Calculated properties

crystal	symmetry	case	theory	remark	result	experiment
lithium indium diselenide	Pna21	-	HSE06 hybrid DFT	-	average volume per atom 26.5 Å³ per atom	-
NaLu2TaO6 (sodium lutetium tantalum oxide)	R3	-	r2SCAN+rVV10	-	E_form -3.40 eV/atom	-
KRu2As2	I4/mmm	-	r2SCAN meta-GGA	-	E_form -0.48 eV/atom	-
BSZr2	R-3m	-	r2SCAN meta-GGA	-	net spin moment 0.00 μB per atom	-
Ca2Co3Ge5	Ibam	-	r2SCAN meta-GGA	-	average volume per atom 16.3 Å³ per atom	-
copper disulfide	Pnma	-	r2SCAN meta-GGA	-	net spin moment 0.00 μB per atom	-
barium selenite	P213	-	DFT (PBE)	-	theoretical energy band gap 4.47 eV	-
NaLiAl2Te4 (sodium lithium aluminum telluride)	I-4	pair: Li Na	a learned potential, in random cells that it relaxed and DFT didn't	-	chemical ordering energy predicted by a machine learning interatomic potential -3 meV/atom	-
LiTlF4 (lithium thallium fluoride)	I41/a	-	optB86b-vdW	-	density 6.60 g/cc; E_compound − E_competing phases -36 meV/atom	-
Ni2ZnB (nickel zinc boride)	Cmcm	-	r2SCAN meta-GGA	-	theoretical energy band gap 0.00 eV	-
PdPtF8 (palladium platinum fluoride)	C2	-	r2SCAN meta-GGA	-	E_form -1.41 eV/atom	-
ideal β-cristobalite beryllium fluoride	-	-	r2SCAN meta-GGA	-	E_form -3.48 eV/atom	formation enthalpy -3.5 eV/atom (β-cristobalite type, 298 K)
chromium tetrafluoride	Cc	-	r2SCAN+U	-	E_form -2.56 eV/atom	CrF4 (phase not stated): formation enthalpy -298 kcal/mol, or -2.58 eV/atom (298 K)
Mo6S2Se6Tl	R-3	-	r2SCAN meta-GGA	the magnetic order is undecided	maximum local moment m_max 0.07 μ_B; magnetisation μ_0M 0.03 T; absolute spin polarisation at the Fermi level 20 %; energy by which FM order is favored over the best competing order 1.4 meV per magnetic atom	-
Cs-Pb compound CsPb	P42/nnm	-	r2SCAN meta-GGA	-	net spin moment 0.00 μB per atom	-
FeIK2O6	P-31c	-	r2SCAN+U	-	net spin moment 0.00 μB per atom	-